Simulation summary

- complex of one oxygen vacancy and 2 hydrogen atoms near the interface of Al2SiO5 on GaN(0001), 0.8 Å into the amorphous Al2SiO5 from interface 1, the Ga face, (0001), of GaN against Al2SiO5: HISS (remark: one site in one model; shallow levels aren't counted; the passivant doesn't stay bonded at the defect; its depth differs with its charge) stable charge state q at EF = EV (GaN) 4 e, stable charge q at the GaN conduction-band edge Fermi level position 2 e
- an N dangling bond (backed by three Ga) with O in place of the N near the interface of Si3N4 on the polar faces of GaN, 1.1 Å into the GaN from interface 2, the N face, (000-1), of GaN against Si3N4: HISS (remark: one site in one model; shallow levels aren't counted; the carrier is trapped on other atoms nearby) stable charge state q at EF = EV (GaN) 1 e, stable charge q at the GaN conduction-band edge Fermi level position 0.00 e
- N_O near the SiO2/GaN polar-face interfaces, 2.6 Å into the amorphous SiO2 from interface 2, the N face, (000-1), of GaN against SiO2, at a site bonded to 2 Si: HISS (remark: one site in one model; shallow levels aren't counted; includes a wider rearrangement of the stack; a more oxidized form may be more stable) stable charge state q at EF = EV (GaN) 3 e, stable charge q at the GaN conduction-band edge Fermi level position -1 e
- N_O near the Al2O3/GaN(0001) interface, 4.7 Å into the amorphous Al2O3 from interface 1, the Ga face, (0001), of GaN against Al2O3, at a site bonded to 3 Al: HISS (remark: one site in one model; shallow levels aren't counted) stable charge state q at EF = EV (GaN) 1 e, stable charge q at the GaN conduction-band edge Fermi level position -1 e
- V_N–H complex near the pseudomorphic Al0.25Ga0.75N/GaN(0001) interface, 1.6 Å into the Al0.25Ga0.75N from interface 2, the N face, (000-1), of GaN against Al0.25Ga0.75N: HSE06 hybrid DFT (remark: one site in one model; shallow levels aren't counted; the passivant doesn't stay bonded at the defect) stable charge state q at EF = EV (GaN) 2 e, stable charge q at the GaN conduction-band edge Fermi level position 0.00 e